When Li4HgP2 (R-3m, rhombohedral) is calculated with DFT-PBEsol, the orientationally averaged refractive index in the long-wavelength limit is 2.667.
We ran DFT-PBEsol on GaAl6P7 (R3m) and found that its orientationally averaged refractive index in the long-wavelength limit is 2.936 and its linear birefringence (e-ray index minus o-ray index) is -0.009.
We ran DFT-PBEsol on Ca3S2Te (P-3m1, trigonal) and found that its orientationally averaged refractive index in the long-wavelength limit is 2.451.
We ran DFT-PBEsol on AlPS2Se2 (P1) and found that its orientationally averaged refractive index in the long-wavelength limit is 2.517.
We ran DFT-r2SCAN on InAlS2 (C2, monoclinic) and found that its orientationally averaged refractive index in the long-wavelength limit is 2.398.
We ran DFT-PBEsol on La2Ti2O7 (C2/m) and found that its orientationally averaged refractive index in the long-wavelength limit is 2.049.
When Mg2CdZnS4 (P3m1, trigonal) is calculated with DFT-PBEsol, the orientationally averaged refractive index in the long-wavelength limit is 2.252.
When MgCdO2 (R-3m) is calculated with DFT-r2SCAN, the orientationally averaged refractive index in the long-wavelength limit is 2.045 and the linear birefringence (e-ray index minus o-ray index) is 0.035.
We ran DFT-PBEsol on GaAl2BN4 (I-42m) (-1% biaxial strain in the (001) plane) and found that its orientationally averaged refractive index in the long-wavelength limit is 2.279 and its linear birefringence (e-ray index minus o-ray index) is -0.049.
We ran DFT-PBEsol on TiSn2C3 (P63mc) and found that its orientationally averaged refractive index in the long-wavelength limit is 3.420.
When SiO2 (P6322) (+3.38% shear strain between [11-20] and [1-100]) is calculated with DFT (LDA), the orientationally averaged refractive index in the long-wavelength limit is 1.476. Experiment gives unstrained SiO2 (amorphous) a refractive index of 1.458 (visible).
When SrCa2S3 (P-3m1, trigonal) is calculated with DFT-PBEsol, the orientationally averaged refractive index in the long-wavelength limit is 2.260 and the linear birefringence (e-ray index minus o-ray index) is 0.004.
When AuAsO2 (P21/m) (+0.8% biaxial strain in the (001) plane) is calculated with DFT-r2SCAN, the orientationally averaged refractive index in the long-wavelength limit is 2.495.
When BaSrTe2 (R3m, rhombohedral) is calculated with DFT-PBEsol, the orientationally averaged refractive index in the long-wavelength limit is 2.488 and the linear birefringence (e-ray index minus o-ray index) is 0.144.
When MgTiO3 (C2/m) is calculated with DFT-PBEsol, the orientationally averaged refractive index in the long-wavelength limit is 1.990. As measured, MgTiO3 (geikielite (hexagonal), R-3) has a refractive index of 2.19 (mean index).
When In2Al3P5 (I-4m2, tetragonal) is calculated with DFT-PBEsol, the orientationally averaged refractive index in the long-wavelength limit is 3.049.
We ran DFT-PBEsol on Ba3Hf2SnO9 (P-3m1, trigonal) and found that its orientationally averaged refractive index in the long-wavelength limit is 2.159 and its linear birefringence (e-ray index minus o-ray index) is -0.002.
When MgHgZn2S4 (I-42m, tetragonal) is calculated with DFT-PBEsol, the orientationally averaged refractive index in the long-wavelength limit is 2.494.
We ran DFT-PBEsol on K2NaLiTe2 (P-4m2, tetragonal) and found that its orientationally averaged refractive index in the long-wavelength limit is 2.110 and its linear birefringence (e-ray index minus o-ray index) is -0.046.
We ran DFT-PBEsol on MgCdZn2S4 (I-42m) and found that its orientationally averaged refractive index in the long-wavelength limit is 2.364.
We ran DFT-PBEsol on NaAsSe2 (R-3m, rhombohedral) and found that its orientationally averaged refractive index in the long-wavelength limit is 3.784.
We ran DFT-PBEsol on CdZn3Si2O8 (R-3m, rhombohedral) and found that its orientationally averaged refractive index in the long-wavelength limit is 2.034 and its linear birefringence (e-ray index minus o-ray index) is -0.004.
We ran DFT-PBEsol on YCuOTe (P4/nmm, tetragonal) and found that its orientationally averaged refractive index in the long-wavelength limit is 3.097.
We ran DFT-PBEsol on GaAlN2 (P4/mmm, tetragonal) (ε_[100] = -1.5%, uniaxial) and found that its orientationally averaged refractive index in the long-wavelength limit is 2.536.